We ran rev-vdW-DF2//r2SCAN+rVV10 on the reaction 1/2 H2(g) → H(surface) on initially bare Nb(110), after adsorbing 4.3 H per nm² (0.92 nm² cell) (remark: r2SCAN+rVV10 missed its lab check) and found that its mean reaction energy (from zero up to this coverage) is -0.95 eV and its mean reaction energy (from 3.3 per nm² up to this coverage) is -0.95 eV.

When Sc on Bi's site in rhombohedral Bi2Se3 (R-3m) is calculated with DD-RSH-CAM (remark: this method missed its lab check), the only stable charge is 0.00 e.

When the manganese–fluorine complex (Mn_Ga–F_i) in wurtzite gallium mononitride (charge -1, spin 2, about Cs symmetry, nucleus: Ga with 4 N at 1.94 to 1.96 Å, 3.2 Å from the atom with the most spin) is calculated with DD-PBE0 on HSE06 geometries (remark: the isotropic part lacks core polarization), the isotropic ⁶⁹Ga hyperfine coupling a is 17.8 MHz and the axial ⁶⁹Ga hyperfine coupling b (A∥ = a + 2b) is 1.21 MHz.

When a shorted capacitor of polar (Pca21) Hf0.5Zr0.5O2 (111) between Ir(111) electrodes (6 cation planes thick, ordered alloy, fcc Ir strained to fit the film, abrupt single-domain model, polarization counted from cubic fluorite, with 1/2 O removed and 1/2 N added for each outermost cation at its top interface, polarized away from the top interface) is calculated with RPBE on r2SCAN+rVV10 geometries (remark: not checked against measurements; includes any change in the interface's reconstruction), the energy change from the stoichiometric interface (relative to O2 and N2 at 0 K, uncorrected) is 2.57 eV per O replaced.

We ran r2SCAN+rVV10//rev-vdW-DF2 on HCOOH* to HCO* + OH* conversion on a chd-precovered Ru(0001) surface (1.9 chd per nm²) (1.59 nm² cell, chd: 1,3-cyclohexadiene) (remark: the same calculation in rev-vdW-DF2 missed its lab check on clean surfaces' barriers) and found that its activation barrier from the adsorbed reactant is 0.14 eV.

When an O atom (bonded to 2 Ga and 1 Zn at 1.81 to 2.03 Å) in amorphous GaZnO_x (Ga/Zn = 5/1) (defect-free, quenched sample 6) is calculated with HSE06 on r2SCAN geometries (remark: such values missed their lab check; a learned potential made the glass; the sign means little, as η is near 1), the quadrupole coupling C_Q of ¹⁷O is -5.21 MHz.

We ran rev-vdW-DF2 on the reaction Ti(N(CH3)2)2Cl2* → Ti(N(CH3)2)2Cl* + Cl* on Si-terminated C54-TiSi2(111) precovered with 3.7 N(CH3)2 per nm² (1.36 nm² cell) (remark: this method missed its lab check on clean surfaces' barriers; the saddle has no imaginary mode on a rigid slab; the surface itself rearranges; the layer rearranges into a higher form than its reference, and a lower one may exist) and found that its activation barrier from the adsorbed reactant is 1.88 eV and its energy of the transition state relative to the gas-phase reactant is 1.40 eV.

When the carbon–magnesium complex (C_O–Mg_Ga) in monoclinic gallium sesquioxide (charge +2, spin 1/2, on the O site with 3 Ga at a mean 1.91 Å and the Ga site with 6 O at a mean 2.00 Å, about C1 symmetry, nucleus: O with 1 C at 1.40 Å and 2 Ga at 1.95 to 2.05 Å, 1.4 Å from the atom with the most spin) is calculated with DD-PBE0 on HSE06 geometries, the isotropic ¹⁷O hyperfine coupling a is -24.6 MHz, the axial ¹⁷O hyperfine coupling b (A∥ = a + 2b) is -17.0 MHz, the quadrupole coupling eQVzz/h of ¹⁷O is 8.35 MHz and the net spin on the atom (in its Voronoi cell) is 0.094 electrons.

When aqueous Si-C hydrolysis of low-k OSG (cluster model Si(OH)3-CH3) (1 further explicit water, in pure water, direct path with no adduct) is calculated with ωB97M-V/SMD//B3LYP-D4 (remark: this method missed its lab check; the change with temperature is unreliable), the Gibbs energy barrier at 80 °C (largest rise from the reactants or any minimum reached first) is 214.4 kJ/mol, the log10 of the Eyring rate per bond in s⁻¹ (80 °C, in pure water) is -18.8, the Gibbs energy barrier at 160 °C (largest rise from the reactants or any minimum reached first) is 226.0 kJ/mol and the log10 of the Eyring rate per bond in s⁻¹ (160 °C, in pure water) is -14.3.

We ran RPBE ΔSCF on r2SCAN+rVV10 geometries on a Cl atom (in Cl4Ta; bonded to Ta, and to Mo of the surface; one of 2 alike) of the adsorbed product of the step TaCl5 → TaCl4* + Cl* on adsorbate-free Mo(110) (coverage 0.89 per nm²) (remark: not checked against measurements; the product may have lower forms) and found that its core-level Cl 2p3/2 binding-energy shift (relative to Cl bonded to Ta in gaseous TaCl5, a mean over 5 such atoms, after adding the adsorbate-free surface's work function) is -2.30 eV.

When yttrium-site bismuth (Bi_Y) in bixbyite yttrium sesquioxide (charge -1, spin 1/2, on the Y site with 6 O at a mean 2.28 Å, about C3 symmetry) is calculated with r2SCAN on HSE06 geometries (remark: this charge is never the stable one), the net spin on all the Bi atoms is 0.45 electrons, the net spin on all the O atoms is 0.45 electrons and the net spin on all the Y atoms is 0.10 electrons.

We ran LDA on Mg and Zr co-doped wurtzite GaN (16.7% and 16.7% of cation sites, respectively) ((0001) film at -2% biaxial strain, one quasi-random Ga32Mg8Zr8N48 cell, lowest unconstrained path found for polarization reversal in 48 formula units) (remark: not checked against measurements) and found that its switching barrier is 90.7 meV per formula unit.

We ran r2SCAN on HSE06 geometries on tin-site cadmium (Cd_Sn) in rutile tin(IV) oxide (charge -1, spin 1/2, about C2h symmetry, nucleus: O with 2 Sn at 2.04 Å and 1 Cd at 2.15 Å, with the most spin, mean of 2 alike) (remark: in a test radical the isotropic part was over 25% off the all-electron value) and found that its isotropic ¹⁷O hyperfine coupling a is -53.9 MHz and its axial ¹⁷O hyperfine coupling b (A∥ = a + 2b) is -38.7 MHz.

We ran r2SCAN+rVV10 on rev-vdW-DF2 geometries on an ordered monolayer of the carboxylic acid C7H6O2 (R-COOH → RCOO* + H*, R = phenyl, H* on a surface anion) on clean wurtzite ZnO(10-10) (2.98 molecules per nm², 1 per cell) (remark: not checked against measurements) and found that its reaction energy per molecule (from the uncoated surface and the gas, negative if favourable) is -2.91 eV.

We ran RPBE on rescaled r2SCAN geometries on a suspended (101)-oriented film, 1.19 nm in thickness, of moly disilicide (I4/mmm) (12 atomic layers, both faces Si-terminated and cut 0.99 Å above the next Mo layer, with 7.4 F atoms/nm² adsorbed in an ordered layer on the top face) (remark: this method missed its lab check on elements' work functions) and found that its work function (mean of the top and bottom faces) is 4.80 eV.

When lithium diffusing by the vacancy mechanism in rhenium (P63/mmc) (on Re's site, paired with a vacancy of Re) is calculated with r2SCAN (remark: not checked against measurements), the migration barrier (in all three dimensions) is 1.70 eV, the top of the highest hop in which the guest moves (above the lowest guest-vacancy pair) is 0.90 eV and the solute-vacancy binding energy (positive if they attract) is 0.17 eV.

We ran r2SCAN+rVV10 on a parallel bilayer of MgCl2 on HfS2 in AbC CaB stacking (sites lettered from the bottom, anions in capitals, strained to a common lattice) (remark: not checked against measurements) and found that its energy relative to AbC AbC stacking is 55.50 meV per unit cell, its interlayer spacing between the facing atomic planes is 3.664 Å and its electrostatic potential step (vacuum above minus below) is 80.2 mV.

We ran LC-ωPBE-D3(BJ)/SMD//B3LYP-D4 on the aqueous oxidation of the Si-Si bond of Si(SiH3)F2-SiH3 (a cluster model of silicon) by HO2⁻ (1 further explicit water, etchant at 1 mol/L, multistep oxidation) (remark: this method missed its lab check; no saddle was found, so a constrained structure stands in for it; with so few waters the separated reactants lie too high, so the etchant seems too reactive) and found that its Gibbs energy of the first transition state relative to the separated reactants (Si-O forms, 25 °C) is 25.1 kJ/mol.

We ran r2SCAN with a full core hole on an O atom (neighbours Ga at 1.80 Å (which has 4 O), Zn at 1.91 Å (4 O), Zn at 1.92 Å (5 O); 3.78 Å from the defect) at an O vacancy (charge 0; the missing O was bonded to 2 Ga and 1 Zn; nearest metals Ga at 1.0 Å, Ga at 2.0 Å, Zn at 2.4 Å, Zn at 3.1 Å and Zn at 3.6 Å) in amorphous phase of In-Ga-Zn-O with 1:3:6 cation stoichiometry (1 eV broadening, energy scale calibrated to ZnO's measured peak) (remark: such values missed their lab check; a learned potential made the glass) and found that its onset of the O K-edge absorption (where the cross-section reaches 0.25 Mb) is 532.51 eV, its centroid of the O K-edge absorption (over 528 to 548 eV) is 538.47 eV, its peak energy of the O K-edge absorption (1st of 2 peaks) is 536.0 eV and its peak energy of the O K-edge absorption (2nd of 2 peaks) is 545.8 eV.

We ran r2SCAN+rVV10 on the band of the bend of SiH bonded to three Si (4 modes per cell) at the reacting site after the step Si-H* + SiMe3(NMe2) → Si-SiMe3* + HNMe2 on (110) face of silicon with one hydrogen atom chemisorbed on each outermost atom (1.3 nm² cell) (remark: not checked against measurements; the product may have lower forms) and found that its infrared intensity (per cell, field normal to the surface) is 1.3 km/mol.

We ran r2SCAN on a suspended (111)-oriented film, 1.78 nm in thickness, of osmium monosilicide (Pm-3m) (21 atomic layers, both faces Si-terminated, 300 K, current along [10-1]) (remark: not checked against measurements) and found that its ballistic conductance per width is 10.6 G₀/nm, its ballistic conductance per cross-sectional area is 0.463 ×10¹⁵ S/m², its ratio to the bulk's ballistic conductance per area is 1.01 and its ratio to the bulk's conductivity (at the same constant relaxation time) is 0.752.

When Be on Al's site next to Be on Al's site in zinc-blende AlAs (F-43m) (in its lowest form at each charge) is calculated with HSE06 (remark: not checked against measurements), the change in formation energy at a hydrostatic volume change of -1.5% (charge 0) is -98 meV, the change in formation energy at a hydrostatic volume change of +1.5% (charge 0) is 87 meV, the change in formation energy at -2% biaxial strain in the (001) plane in the most favourable orientation (charge 0) is -354 meV, the change in formation energy at +2% biaxial strain in the (001) plane in the most favourable orientation (charge 0) is 9 meV, the change in formation energy at -1% strain under uniaxial stress along [110] in the most favourable orientation (charge 0) is -125 meV and the change in formation energy at +1% strain under uniaxial stress along [110] in the most favourable orientation (charge 0) is -30 meV.

When the reaction AlH(N(CH3)2)2* → Al(N(CH3)2)2* + H* on Al-terminated NiAl(100) is calculated with harmonic transition-state theory on RPBE//rev-vdW-DF2, the log10 of the forward rate constant in s⁻¹ (200 °C) is 8.3, the log10 of the forward rate constant in s⁻¹ (300 °C) is 9.2, the log10 of the forward rate constant in s⁻¹ (400 °C) is 9.8, the log10 of the backward rate constant in s⁻¹ (300 °C, per site at unit coverages) is 8.6 and the log10 of the reaction probability per collision from the gas (300 °C) is 0.0.

We ran PBEsol on the band of the Hf-N stretch of N bonded to two C and Hf (mixed with the N-C stretch of CH3 bonded to N; one mode per cell) at the reacting site before the step (O)2Hf(NEtMe)2* + H2O → (O)2Hf(NEtMe)(OH)* + HNEtMe (earlier: Hf(NEtMe)4 binds at O-H and loses NEtMe as HNEtMe, then the grafted group loses NEtMe as HNEtMe to another O-H) on amorphous SiO2 with 4.1 OH per nm² (1.5 nm² cell) (remark: not checked against measurements; one small patch, and a learned potential made the glass; rough, from few k-points) and found that its infrared intensity (per cell, summed over both in-plane directions) is 0.7 km/mol.